According to r2SCAN ΔSCF, an O atom (neighbours Ga at 1.79 Å (which has 4 O), Ga at 1.88 Å (3 O), Zn at 2.03 Å (6 O); 2.68 Å from the defect) at an O vacancy (charge 0; the missing O was bonded to 1 In and 2 Ga; nearest metals Ga at 1.2 Å, In at 1.9 Å, Ga at 2.1 Å, Ga at 3.3 Å and Zn at 3.4 Å) in amorphous oxide with a metal composition of In:Ga:Zn = 2:1:2 (remark: not checked against measurements; a learned potential made the glass; it may ionize in a larger cell) has a XPS chemical shift ΔE_b of the O 1s level relative to its mean in the defect-free film of 0.06 eV.
According to r2SCAN, a Zn atom (bonded to 4 O; 3.49 Å from the defect) at an O vacancy holding one H (charge -1; as H on metal; the missing O was bonded to 1 In and 3 Zn; nearest metals Ga at 1.5 Å, In at 1.8 Å, Zn at 2.5 Å, Zn at 2.6 Å and Zn at 3.3 Å) in amorphous oxide with a metal composition of In:Ga:Zn = 1:1:4 (remark: not checked against measurements; a learned potential made the glass; metals trap two of the electrons, and in HSE06 such forms are almost never as stable as charge +1; without the cell's charged background, about 0.2 eV higher per unit of positive charge; with the core hole its sign may differ) has an initial-state zinc 1s core-electron binding energy minus its mean value in the film without defects of 0.15 eV and a defect-induced initial-state shift in the Zn 1s binding energy of the same atom of 0.00 eV.
At the r2SCAN-D4//PBE0-D3(BJ) level, the gas-phase reaction CH3CH2CH3 → CH3CHCH3 + H (remark: not checked against measurements) shows an enthalpy of reaction at 298 K of 384.6 kJ mol⁻¹.
According to r2SCAN+rVV10, an F atom (bonded to Ti of the surface) of reacted hexafluorobutadiene (split into C4F5 (on Ti) and F (on Ti)) on TiN(100) (clean surface) (coverage 0.86 per nm²) (remark: other products may be lower) has an adsorbate–surface F–Ti bond length of 1.81 Å and a height h above the top non-H atom of the adsorbate-free slab of 1.9 Å.
At the HSE06 ΔSCF on r2SCAN geometries level, Hf on Al's site in alpha-Al2O3 (R-3c) (charge +1, atom: Al with 6 O at 1.83 to 2.02 Å, 2.8 Å from the defect) (remark: such values missed their lab check, which had only other elements) shows a ΔBE(Al 2p) vs. defect-free bulk of 0.54 eV.
According to transition-state theory on rev-vdW-DF2//r2SCAN+rVV10, the reaction BH2* + H* → BH* + H2(g) (elimination from an adsorbed fragment; the group's H leaves with the other site's H) at neighbouring atoms of two dimers in one row (Ge-BH2 and Ge-H) on otherwise H-covered Si(001) with a (2×1) reconstruction (2.36 nm² cell) (remark: not checked against measurements; a lower path may exist; other bonds change too; the surface rearranged as it relaxed) has a log k (base 10, s⁻¹), 400 °C of -4.5, a log k (base 10, s⁻¹), 600 °C of -0.2, a log k (base 10, s⁻¹), 800 °C of 2.6 and a log k (base 10, s⁻¹), 1000 °C of 4.5.
At the HISS level, the N_O defect in a-In-Ga-Zn-O with a cation ratio of In:Ga:Zn = 4:2:3 (at an O site originally bonded to Ga at 1.83 Å, Zn at 2.03 Å, In at 2.18 Å) (remark: a learned potential made the glass; not checked against measurements, and a related check on crystals missed; one site in one model) shows a (-/+) thermodynamic transition level below the conduction band edge of 0.76 eV and a (-/+) thermodynamic transition level above the valence band edge of 2.28 eV.
At the r2SCAN level, an unsupported (111) film with a thickness of 1.19 nm, made of ZrN (Fm-3m, #225) (9 atomic layers, both faces Zr-terminated, 300 K, current along [1-21]) (remark: not checked against measurements; magnetic here, unlike the bulk, perhaps spuriously) shows a G_ball/W of 8.58 G₀/nm, a Sharvin conductance per unit area of 0.558 ×10¹⁵ S/m², a ratio of ballistic conductance per cross-sectional area to that of the bulk of 0.493, a conductivity ratio σ/σ_bulk assuming equal, constant relaxation times of 0.213 and a relative contribution of the majority spin channel to the total ballistic conductance of 36 %.
According to rev-vdW-DF2, OH on Rh(111) with 7.9 preadsorbed O atoms per nm² (1.01 nm² cell) (remark: this method missed its lab check on clean surfaces; the layer rearranges into a higher form than its reference, and a lower one may exist; the search may have missed a lower arrangement of the layer) has a reaction energy of formation from gaseous H2O and gaseous H2 of 0.77 eV and a change in adsorbate binding energy from the clean surface (positive = weakened, negative = strengthened) of 0.78 eV.
At the binary-encounter-Bethe (BEB) theory on Hartree-Fock orbitals with an ωB97M-V threshold level, gaseous Rh(C5Me5)(CO)2 (name: dicarbonyl(pentamethylcyclopentadienyl)rhodium) (remark: not checked against measurements; Hartree-Fock's electronic state may differ from DFT's) shows a total electron impact ionisation cross-section at 50 eV of 30.5 Å², a total electron impact ionisation cross-section at 70 eV of 32.9 Å², a total electron impact ionisation cross-section at 100 eV of 32.6 Å², a total electron impact ionisation cross-section at 200 eV of 26.6 Å², a total electron impact ionisation cross-section at 500 eV of 15.9 Å² and a total electron impact ionisation cross-section at 1000 eV of 9.76 Å².
At the r2SCAN+rVV10 level, P21/c-phase HfO2 with 6.25% Si on cation sites, the dopants filling adjacent cation planes in turn, with the plane normal along the polar phase's b axis (stress-free, Hf30Si2O64 cell) (remark: not checked against measurements) shows a smallest of the three pseudocubic lattice parameters of 5.079 Å, an intermediate edge length of the pseudocubic cell of 5.104 Å and a longest pseudocubic lattice parameter of 5.320 Å.
At the r2SCAN+rVV10 level, AlN(10-10), with one NH2 on each top Al and one H on each top N, after adsorbing 8.6 HF per nm² (0.93 nm² cell) (remark: a rebuilt layer, which a real surface needn't reach; from a provisional projection) shows a ⟨ICOHP⟩ of H–N bonds, added H bound to 1 N of -8.88 eV and an ICOBI_avg (H–N) for added H with 1 H–N bonds of 0.85.
According to HSE06 on r2SCAN geometries, an O atom (bonded to 4 In; 3.32 Å from the defect) at an O vacancy holding one H (charge -1; as H on metal; the missing O was bonded to 2 In and 1 Ga; nearest metals In at 1.8 Å, In at 2.2 Å, Ga at 2.9 Å, Ga at 3.2 Å and Ga at 3.2 Å) in a-InGaO (In:Ga = 2:1) (remark: such values missed their lab check; a learned potential made the glass; it may ionize in a larger cell; metals trap two of the electrons, and in HSE06 such forms are almost never as stable as charge +1) has a ¹⁷O quadrupole coupling C_Q (eQV_zz/h) of -2.02 MHz.
At the LAK on r2SCAN geometries level, an O atom (bonded to 3 In; 3.62 Å from the defect) at an O vacancy (charge +2; the missing O was bonded to 1 In and 2 Ga; nearest metals In at 2.1 Å, Ga at 2.3 Å, Ga at 2.5 Å, Ga at 2.6 Å and Ga at 3.5 Å) in amorphous oxide with a metal composition of In:Ga:Zn = 2:3:1 (remark: such values missed their lab check; a learned potential made the glass) shows a ¹⁷O quadrupole coupling C_Q (eQV_zz/h) of 3.31 MHz.
At the optB88-vdW//rev-vdW-DF2 level, the reaction HI* + O* → OH* + I* on Si-terminated hexagonal MoSi2(10-11) (remark: not checked against measurements; the surface itself rearranges) shows a ΔE of reaction with adsorbates at infinite separation of -1.33 eV.
According to r2SCAN-D4//ωB97M-V, the gas-phase reaction BH3 → BH + H2 (remark: the same calculation in ωB97M-V missed its lab check on main-group barriers; the saddle lies below the separated products) has an Eyring activation enthalpy at 298 K (single step) of 356.9 kJ mol⁻¹.
According to HISS, the F dopant at the O site of amorphous In-Ga-O with cation ratio In:Ga = 1:5 (at an O site originally bonded to Ga at 1.87 Å, Ga at 1.94 Å, In at 2.16 Å, Fermi level at the conduction band minimum, against ½F2 and ½O2) (remark: a learned potential made the glass; not checked against measurements; one site in one model) has a defect formation energy, q = +1 of 0.22 eV and a defect formation energy, q = -1 of -0.71 eV.
According to ωB97M-V//ωB97X-D3(BJ), the gas-phase oxidative addition Co(CH2CHCH2)(CO)2 + SiH4 → CoH(CH2CHCH2)(SiH3)(CO)2 (remark: this method missed its lab check on activation energies; part of the path wasn't followed, so the barrier may be higher) has a 298 K enthalpy of the transition structure on the singlet PES relative to infinitely separated reactants of -11.2 kJ mol⁻¹.
At the HSE06 on r2SCAN geometries level, an O atom (bonded to 2 In and 1 Zn; to 3 In and 1 Zn without the defect; 3.65 Å from the defect) at interstitial H (charge +1; as a hydroxyl; nearest metals In at 2.5 Å, Zn at 2.6 Å, In at 2.6 Å, Zn at 2.7 Å and Ga at 2.9 Å) in low-density a-InGaZnO4 model with ρ = 5.53 g·cm⁻³ (remark: such values missed their lab check; a learned potential made the glass; includes a lasting rearrangement of the glass) shows a ¹⁷O quadrupole coupling C_Q (eQV_zz/h) of 5.53 MHz.
According to r2SCAN-D4//ωB97X-D3(BJ), the gas-phase dissociation WCl5(NCMe) → WCl4(NCMe) + Cl (NCMe: acetonitrile) (remark: not checked against measurements) has a ΔE_diss(0 K) of 2.77 eV.
At the r2SCAN level, Td-NbIrTe4 (Pmn21) (r2SCAN structure, axes a < b < c) (remark: without dispersion, so weakly bound layers or chains may lie too far apart; its Fermi surface is small, so slight doping could change this greatly) shows a ⟨v_F⟩ of 2.31 ×10⁵ m/s.
According to HSE06, Rh substituting for Mo in free-standing monolayer 2H-MoS2 (remark: such sites, shapes and spins missed their lab check) has a spin magnetic moment per supercell, charge state +2 of 1 Bohr magnetons, a distance from Rh to the nearest S atom, charge state q = +2 of 2.33 Å, a Bader partial charge on the Rh atom, cell charge +2 of 0.35 e, a spin magnetic moment per supercell, charge state +1 of 0.0 Bohr magnetons, a distance from Rh to the nearest S atom, charge state q = +1 of 2.31 Å and a Bader partial charge on the Rh atom, cell charge +1 of 0.35 e.
At the RPBE level, the exchange of a solute V atom with a neighboring Au vacancy in Au (Fm-3m, #225) (2.92 Å jump with fractional vector 0, 0.5, 0.5) (remark: not checked against measurements; sensitive to the k-points; not relaxed in its magnetic state) shows a forward hop barrier of 0.78 eV.
At the RPBE//r2SCAN+rVV10 level, the etch step (*Si)2Si(OH)2 + HF(g) → (*Si)SiF(OH)2 + *SiH (HF breaking the Si-Si back bond; once the site has reacted with 1 H2O) on Si(111) with one H bonded to every outermost Si atom (1.15 nm² cell) (remark: not checked against measurements) shows a binding energy of the reactant on the surface before reaction (negative if bound) of -0.30 eV and a ΔE from the separated reactants to the product of -0.72 eV.